First-principles data

DFT (PBEsol) run on rhombohedral Au3K2CsSb2 (R-3m) finished: shear sound speed (polycrystalline) = 1.284 km/s, Debye temperature derived from elastic moduli = 135.8 K
PET-OMat-S (machine-learned potential) run on hexagonal CrMoW2N4 (P-62m) finished: shear sound speed (polycrystalline) = 3.965 km/s, Debye temperature derived from elastic moduli = 615.8 K
DFT (PBEsol) run on TaIrNi2 (P4/mmm), on the lattice of TaCoNi2 finished: shear sound speed (polycrystalline) = 3.234 km/s, Debye temperature derived from elastic moduli = 473.6 K
HSE06 hybrid DFT run on Mn2Pd3Ge (P-3m1), at 6 GPa finished: shear sound speed (polycrystalline) = 2.006 km/s, Debye temperature derived from elastic moduli = 276.2 K
SevenNet-0 (machine-learned potential) run on Li2SnTe3 (Cc) finished: shear sound speed (polycrystalline) = 1.216 km/s, Debye temperature derived from elastic moduli = 127.0 K
MACE-MPA-0 (machine-learned potential) run on AlAsO4 (P1) finished: shear sound speed (polycrystalline) = 2.960 km/s, Debye temperature derived from elastic moduli = 374.9 K
DFT (PBEsol) run on orthorhombic SnAlLiSc (Pmmm) finished: shear sound speed (polycrystalline) = 3.472 km/s, Debye temperature derived from elastic moduli = 429.9 K
PET-OMat-S (machine-learned potential) run on Ag2CdGeSeTe3 (Ama2) finished: shear sound speed (polycrystalline) = 1.544 km/s, Debye temperature derived from elastic moduli = 163.2 K
r2SCAN meta-GGA run on Fe5Pt3 (I4/mmm) finished: shear sound speed (polycrystalline) = 1.688 km/s, Debye temperature derived from elastic moduli = 239.1 K
HSE06 hybrid DFT run on orthorhombic SnCuNiPd (Pmmm) finished: shear sound speed (polycrystalline) = 2.348 km/s, Debye temperature derived from elastic moduli = 323.6 K
r2SCAN meta-GGA run on cubic Ir4N (Pm-3m) (remark: doubtful: two programs disagree under PBEsol) finished: shear sound speed (polycrystalline) = 1.724 km/s, Debye temperature derived from elastic moduli = 245.5 K
DFT-LDA run on orthorhombic InS (Pnnm) finished: shear sound speed (polycrystalline) = 2.002 km/s, Debye temperature derived from elastic moduli = 236.3 K